Formula	Space group	Case	Theory	Remark	Result
C in place of one Ru atom in the top plane of the stepped Ru(10-15) surface	-	C relaxes off the site	BEEF-vdW on rescaled rev-vdW-DF2 geometries	the same calculation in rev-vdW-DF2 missed its lab check on pure metals	formation energy of substitutional C at the Ru site with respect to CH4(g) − 2 H2(g) and Ru(s) 2.12 eV; segregation energy E_seg with respect to the same type of site at a depth of 3.9 Å (negative if this site is favoured) -2.17 eV
hydroxylated bixbyite In2O3(111), OH_br density = 3.4 nm⁻² (br = bridging)	-	reaction O-H* + O-ZnEt* → (O)2Zn* + C2H6 (later ligand exchange; following O-H* + ZnEt2 → O-ZnEt* + C2H6; the grafted Zn is bonded to one O and one OH of the surface), surface cell area 1.78 nm²	rev-vdW-DF2//r²SCAN+rVV10	not checked against measurements	energy change of reaction to the separated products at the most favorable site identified 1.04 eV
hydrogenated amorphous silicon carbonitride (SiCN:H) with 21% H (modelled as Si46N32C26H28)	-	one He atom, at one cell's bottleneck, in a ring of 9 Si, 4 C and 5 N atoms, centred 1.49 Å from the nearest atom of the undisturbed glass, closest contact He to H 1.72 Å	r²SCAN+rVV10	the glass is a bond-switching model	distance covered in the barrier-crossing hop 5.3 Å; max. net displacement of a matrix atom in the diffusion jump 0.1 Å; ΔE‡ for that one hop from the shallower to the deeper site (coarser settings) 0.50 eV; ETS − E(deeper site) for that single hop at coarser settings 0.66 eV
cubic gallium(III) arsenide	-	arsenic–gallium divacancy (VAs–VGa), charge +1, spin 1/2, about Cs symmetry, nucleus: Ga with 4 As at 2.41 to 2.51 Å, 4.6 Å from the atom with the most spin, mean of 2 alike	HSE06	sensitive to the k-mesh	atomic spin population (Voronoi partitioning) -0.001 electrons; Ns↑ − Ns↓ in the atom's PAW sphere -0.001 electrons; local p-channel spin population (PAW-sphere projection) -0.001 electrons; integrated d spin density inside the atomic PAW sphere 0.001 electrons
Ti2AlN	No. 194	-	r²SCAN	-	ΔHf -1.30 eV per atom
gas-phase bond fission of BHFCl yielding BHF + Cl	-	-	B2GP-PLYP-D3(BJ)//ωB97X-D3(BJ)	not checked against measurements	bond dissociation energy D_0 5.23 eV
Cu	Fm-3m	Al-P pair (Al on Cu's site and P on Cu's site), 108-site supercell, 2.71 Å apart, on lattice sites 2.53 Å apart, sharing 4 host neighbours	r²SCAN	-	excess relaxation volume of the pair over the two separated defects combined 0.4 Å³; greatest distance moved by a host atom 0.04 Å; net Bader charge of aluminum 1.76 e; nearest Al–Cu separation 2.51 Å; displacement of Al from the ideal lattice site 0.06 Å; net Bader charge of phosphorus -0.68 e
a free-standing (100) film of 6 cation layers cut from monoclinic (P21/c) ZrO2	-	with 3 H2O taken up on each face per 28 Å² cell	HSE06 on r²SCAN+rVV10 geometries	the same calculation in r2SCAN+rVV10 missed its lab check	surface energy γ (mean of both faces, relative to the crystal and free H2O at 0 K) -0.25 J/m^2; total-energy change on adsorption per H2O added to the pristine slab (negative if stabilizing) -1.080 eV
bare W(110)	-	C atom (in C4H10Ga; bonded to 3 H and C; C-C 1.53 Å) of reacted GaEt3 (split into C4H10Ga (on W) and C2H5 (on W)), coverage 0.88 per nm²	r²SCAN ΔSCF on r²SCAN+rVV10 geometries	not checked against measurements; other products may be lower; a charge-transfer final state, so the main line may lie higher	C 1s BE shift referenced to C with 3 H and one C as bonded neighbours in triethylgallium vapour, after addition of the adsorbate-free substrate's work function -0.77 eV; final-state (screening) part of the C 1s shift (relative to C bonded to 3 H and C in gaseous GaEt3, after adding the adsorbate-free surface's work function) -1.76 eV
Zr2Al2O7 (amorphous)	-	one He atom, guest in the most stable position of one cell, its centre 2.19 Å from the nearest atom of the empty glass, nearest guest–host pair He–O at 2.30 Å	rev-vdW-DF2 on r²SCAN+rVV10 geometries	not checked against measurements; a learned potential made the glass	solution energy (relative to the free gas, negative if bound) 0.58 eV
amorphous In-Ga-Zn-O (In:Ga:Zn = 1:3:6)	-	nearest metal to an H on metal at an O vacancy holding two H (charge +2)	r²SCAN	such values missed their lab check; a learned potential made the glass; some sites aren't minima in HSE06; some sites include a lasting rearrangement of the glass	average magnitude of C_Q(⁷¹Ga) over 4 such Ga sites 19.4 MHz; minimum absolute ⁷¹Ga quadrupolar coupling constant C_Q among 4 sites where that atom is Ga 11.1 MHz; highest gallium-71 quadrupolar coupling magnitude C_Q across 4 sites where the atom is gallium 26.6 MHz; 1σ spread of the ⁷¹Ga NQCC (C_Q, absolute value) across 4 Ga-occupied sites 6.4 MHz
ZnInGaO4	R3m	Li on Zn's site, ordered model, charge -1, no free-carrier scattering, 1e20 defects/cm³, averaged over directions	r²SCAN + T-matrix and Boltzmann transport	this method missed its lab check on dopants that give free carriers; the real, disordered material conducts heat much less well	κL (300 K, defect mass perturbation only) 23.2 W/mK
gas-phase reaction Ga(hfac)3 → Ga(hfac)2 + hfac	-	hfac: hexafluoroacetylacetonato	a collision-limit estimate on ωB97M(2)//PBE0-D3(BJ)	not checked against measurements	maximum possible log10 k∞ at 200 °C, k∞ in s⁻¹ -23.2; maximum possible log10 k∞ at 300 °C, k∞ in s⁻¹ -15.4; maximum possible log10 k∞ at 400 °C, k∞ in s⁻¹ -9.8
the transition state of the gas-phase protolysis Zn(CH3)2 + HCl → Zn(CH3)Cl + CH4	-	singlet path	ωB97X-D3(BJ)	-	breaking zinc–carbon bond distance 2.06 Å; bond order (Mayer) of the Zn–C bond undergoing cleavage 0.71; breaking hydrogen–chlorine bond distance 1.50 Å; bond order (Mayer) of the H–Cl bond undergoing cleavage 0.55; interatomic distance R(Zn-Cl) of the incipient bond 2.57 Å; Zn–Cl Mayer bond order (forming bond) 0.35
NbSi2 (niobium disilicide)	No. 180	randomly located niobium vacancy defects (V_Nb), concentration 37% on the niobium sublattice, 12.2 per 100 sites overall	LDA on PBEsol geometries	-	density of states at the Fermi level 0.37 states/(eV atom)
O vacancy with 2 neighboring O replaced by 2 N, near the a-Al2O3/a-In3GaZn2O8 interface	-	0.4 angstroms inside the In3GaZn2O8 (amorphous) from interface 1	HSE06	one site in one model; a lower structure may be missing; an unsure charge correction; not checked against measurements	passivation reaction energy (negative if exothermic) exchanging atoms with N2 molecules and O2 molecules, Fermi level at mid-gap of amorphous In3GaZn2O8 7.13 eV
bare α-Al2O3(0001)	-	Si atom (bonded to 4 F, and to O of the surface) of intact adsorbed SiF4, coverage 0.73 per nm²	r²SCAN ΔSCF on r²SCAN+rVV10 geometries	not checked against measurements; partly dissociated, with a bond stretched by over 18%; a bond of the surface opens	ΔEB(Si 2p3/2) relative to Si bound to 4 F in SiF4(g) -1.92 eV; initial-state contribution to the Si 2p3/2 core-level shift relative to Si bonded to 4 F in gas-phase SiF4 -0.22 eV; final-state contribution to the Si 2p3/2 core-level shift relative to Si bonded to 4 F in gas-phase SiF4 -1.70 eV
reaction Ni(iPr-amd)2* → Ni(iPr-amd)* + iPr-amd* on Al/Ni-terminated NiAl(110)	-	iPr-amd: N,N'-diisopropylacetamidinate	optB88-vdW//rev-vdW-DF2	this method puts whole depositions too far uphill	surface reaction energy ΔE, each adsorbate in its own cell -1.35 eV
isolated system of one neutral argon atom and one neutral tin atom	-	putative electronic ground state	scalar-relativistic r²SCAN	-	energy gap between the two lowest electronic configurations found at 0.45 Å 0.64 eV; energy gap between the two lowest electronic configurations found at 0.5 Å 0.59 eV; energy gap between the two lowest electronic configurations found at 0.6 Å 0.03 eV; energy gap between the two lowest electronic configurations found at 0.7 Å 0.93 eV; energy gap between the two lowest electronic configurations found at 2.8 Å 0.76 eV; energy gap between the two lowest electronic configurations found at 3 Å 0.50 eV
InAl7N8	Cm	Ca on In's site, an ordered alloy	r²SCAN with HSE06 band edges + a polaron self-interaction correction	such peaks were too low in GaN; this method missed its lab check on levels	peak photon energy emitted if electron capture by the 0 charge state is radiative 2.32 eV
gaseous ZrCl(NMe2)	-	name: chloro(dimethylamido)zirconium	PBE0-D3(BJ)//ωB97X-D3(BJ)	the singlet is spin-contaminated, so the true gap may differ much; a ground state's spin is unsure	singlet–triplet splitting ΔEST (singlet minus triplet, no ZPE) 0.09 eV
Cu2O(100) with bridging OH at an areal density of 5.6/nm², standing in for copper's native oxide	-	reaction O-H* + AlMe2(OiPr) → O-AlMe(OiPr)* + CH4 (AlMe2(OiPr) = isopropoxodimethylaluminium), 1.43 nm² surface unit cell	optB88-vdW//r²SCAN+rVV10	r2SCAN+rVV10 missed its lab check on barriers; includes a rearrangement of the surface	activation barrier relative to the adsorbed state 0.66 eV
clean Mo(110)	-	pyridine adsorbed, 1.12 nm² surface unit cell	transition-state theory on optB88-vdW//r²SCAN+rVV10	not checked against measurements	kB T² d ln k_des/dT for molecular desorption at 250 °C 2.67 eV; log10 of the molecular desorption rate constant in s⁻¹ at 150 °C -13.6; log10 of the molecular desorption rate constant in s⁻¹ at 250 °C -7.4; log10 of the molecular desorption rate constant in s⁻¹ at 350 °C -3.3; log10 of the molecular desorption rate constant in s⁻¹ at 450 °C -0.4
a-Si3N4 surface at coverages of 4.3 nm⁻² for NH2 and 4.3 nm⁻² for NH	-	O atom (bonded to Ru; accepting 2 H bonds from N) of intact adsorbed RuO4, coverage 0.86 × 10¹⁴ cm⁻²	r²SCAN+rVV10	one small patch, and a learned potential made the glass; the surface is metastable, as it has a lower form; a bond of the surface opens	length of the O–Ru bond 1.70 Å; shortest d(H···A) of the accepted N–H···A hydrogen bonds 1.97 Å; Δz above the uppermost heavy atom of the adsorbate-free surface 0.6 Å